compound & space group & case & functional & result \\
\hline
(114)-oriented Mn$_3$Co$_4$Sn surface & I4/mmm, no. 139 & - & r2SCAN meta-GGA & E$_{surf}$ 2.01 J m⁻² \\
Ti$_2$Rh$_6$H & Fm$\bar{3}$m, no. 225 & - & r2SCAN meta-GGA & E$_{form}$ -0.63 eV atom⁻¹ \\
Rb2Sb3Te6 & C2/m & (010) surface & r2SCAN+rVV10 & E$_{surf}$ 0.36 J m⁻² \\
Hf$_4$BN$_3$ & Pm$\bar{3}$m, no. 221 & - & r2SCAN meta-GGA & r2SCAN square-wire resistivity ρ (w = 8 nm, T = 300 K) 32.2 uOhm cm \\
Mn$_4$Co$_3$ & I4/mmm, no. 139 & - & r2SCAN meta-GGA & calculated electronic band gap 0.00 eV \\
CuMnVO4 & Cmcm & element: Mn & r2SCAN+U+V (U and V by linear response) & band gap calculated with r²SCAN+U+V 2.06 eV \\
Heusler ScNi$_2$In & - & - & phonons alone in r2SCAN, at 300 K & electron mean free path λ at 300 K (r2SCAN, with any SOC correction) 7.0 nm; intrinsic (phonon-limited) resistivity ρ at 300 K 14.40 uOhm cm \\
Cr3(PO4)2 & P21/c & - & Boltzmann equation in r2SCAN+U & relative contribution of phonon coherences to the lattice thermal conductivity at 300 K (BTE, r2SCAN+U) 6.27 %; r2SCAN+U BTE mode-averaged phonon linewidth normalized by frequency at 300 K 1.51 % \\
Li$_2$SiSe$_3$ & Cmc2$_1$, no. 36 & - & r2SCAN meta-GGA & E$_{form}$ -1.01 eV atom⁻¹ \\
RbAu$_3$Se$_2$ & P$\bar{3}$m1, no. 164 & - & r2SCAN+rVV10 & mass per unit volume 8.26 g/cm3; energy relative to the most stable decomposition products 16 meV atom⁻¹; energy of cohesion 3.35 eV atom⁻¹ \\
Nd5AsS5 & C2/m & - & r2SCAN meta-GGA & λ⟨ω²⟩ 118 meV²; logarithmic average phonon frequency ω$_{log}$ in r2SCAN, including any spin-orbit correction 16.4 meV \\
UMg$_3$Ir$_4$ & P4/mmm, no. 123 & - & r2SCAN meta-GGA & bulk modulus K 162 GPa \\